DFT results

We ran r2SCAN on ordered Sc0.75Al0.25N [Cmmm] (-1.5% biaxial strain in the (001) plane) and found that its lattice parameter a is 6.123 Å, its unit-cell parameter b is 8.718 Å, its unit-cell parameter c is 3.140 Å, its theoretical density is 4.317 g/cm3, its ⟨d_NN⟩ is 2.157 Å and its minimum first-shell coordination distance d_min of Sc is 2.181 Å.
We ran PBEsol on In3PAsSb [C2221] and found that its Hill-averaged shear modulus G_H is 25.45 GPa, its E_VRH is 65.88 GPa, its ν (Hill average) is 0.294, its Vickers hardness (empirical model) is 3.843 GPa, its longitudinal sound velocity v_l (polycrystalline) is 4.008 km s⁻¹ and its isotropic aggregate V_S is 2.164 km s⁻¹.
We ran optB88-vdW on Cs2NaTaSe4 [I-42m] and found that its hole effective mass m_h* harmonically averaged over directions is 1.246 mₑ.
We ran LDA on RhCu5 [P4/mmm] and found that its E_form is 0.05 eV per atom.